Calculated properties

Crystal, Space group, Case, Method, Remark, Result, measured
CuO (cupric oxide), P42/mmc, "Te_Cu defect, 1 out of 16", PBEsol+DMFT, -, largest screened d-shell local moment in the paramagnetic phase 0.864 μB; largest instantaneous d-shell moment m_inst 0.949 μB, -
CsRb2MgBr5, Immm, -, GGA-PBEsol, -, Debye temperature from elastic constants 143.5 K, -
ordered Al0.75In0.25Se, Cm, -, rev-vdW-DF2, -, bulk modulus B 29 GPa, -
Rb2MgCdF6, Fm-3m, "(110) surface, 11.9 Å film", HSE12s, -, E_vac − E_VBM 8.84 eV, -
Nb2Pt3, Immm, "(001)-oriented surface, slab thickness = 14.2 Å", r²SCAN, -, mean density of states in a window of roughly ±0.2 eV centred on E_F 1.073 states/eV per atom, -
HCrO2, Cc, -, DD-r2SCANH, -, calculated widest band gap in the vicinity of the Fermi level 4.476 eV; calculated HOMO-LUMO energy gap ΔE_HL 4.476 eV; maximum local spin moment 2.870 μB, "HCrO2 (phase not stated): optical gap = 3.0 eV (n-type inner layer of passive film on Cr, pH 8.5 buffer, photocurrent spectroscopy)"
ilmenite-type calcium stannate, -, "P_Sn defect, 1 out of 8", MACE-MPA-0 (machine-learned potential), -, ΔE_sub 0.56 eV, -
In5Ga2AsSb6, Cm, "V_Sb (q = 0) defect (site 1 of 6), 42-atom cell, chemical potentials of the pure elements", GAM, doubtful: it includes the strain energy of another functional's geometry, formation energy E_f 1.07 eV, -
KScSe2, P-3m1, -, r²SCAN, -, average volume per atom 26.4 Å³/atom, -
kesterite-type CZTS, -, "Pb_Zn defect, 1 out of 4", BEEF-vdW, doubtful, calculated widest band gap in the vicinity of the Fermi level 0.319 eV, -
Mg3La3Ir2Au, P-62m, "(10-10) surface, 19.6 Å film", SOGGA, -, mean density of states in a window of roughly ±0.2 eV centred on E_F 0.649 states/eV per atom, -
ordered Ag2Te0.5Se2.5, I4/m, "(110)-oriented surface, slab thickness = 6.2 Å", rMS-RPBEl, -, vacuum work function 5.04 eV, -
Cu2ZnSiSSe3, Cm, "(010)-oriented surface, slab thickness = 11.5 Å", HSE, -, average nearest-neighbor distance ⟨d_NN⟩ 2.261 Å; distance between the top and bottom atomic planes of the slab 11.81 Å; smallest interatomic separation 2.151 Å, -
Ti2CoCuAl4, R-3m, -, r²SCAN, -, lattice parameter a 4.332 Å; unit-cell edge length c 20.72 Å, -
LaAu2Zn2, I4/mmm, "(100)-oriented surface, slab thickness = 8.2 Å", WC, doubtful: it includes the strain energy of another functional's geometry, E_surf 1.44 J/m², -
MgSc2SnO6, P-3m1, "(10-10)-oriented surface, slab thickness = 11.6 Å", GGA-PBEsol, -, E_surf 0.77 J/m², -
TaPtSe3Te, Cm, "sheet, N = 4 layers", rVV10, -, cleavage energy E_cl 0.48 J/m², -
Co3Ga2Al, P4/mmm, "V_Al (q = 0) defect, 24-atom cell, chemical potentials of the pure elements", SevenNet-0 (machine-learned potential), -, formation energy E_f 3.24 eV, -
In2ZrI6, R-3, "sheet, N = 3 layers", r²SCAN, -, E_vac − E_VBM 5.70 eV, -
ordered Ca2NBr0.5I0.5, R-3m, "(11-20)-oriented surface, slab thickness = 5.6 Å", r²SCAN, -, calculated lowest direct bandgap 0.925 eV, -
Ca2MnI6, -, sheet, HSE, -, calculated widest band gap in the vicinity of the Fermi level 4.327 eV; calculated HOMO-LUMO energy gap ΔE_HL 4.327 eV; maximum local spin moment 4.726 μB, -
V5Si3, P63/mcm, "As substituting for Si, 1 in 12", r²SCAN, -, mean density of states in a window of roughly ±0.4 eV centred on E_F 0.715 states/eV per atom; DOS spin polarization near E_F 8.47 %; total spin magnetic moment of the cell 7.868 μB; maximum local spin moment 0.911 μB, -
Cd5Hg2Te7, Cm, "As_Te defect (site 3 of 7), 1 out of 21", r²SCAN, -, ΔE_sub 1.39 eV, -
RbTlI2, R-3m, -, M08-SO, -, calculated E_g 5.40 eV, -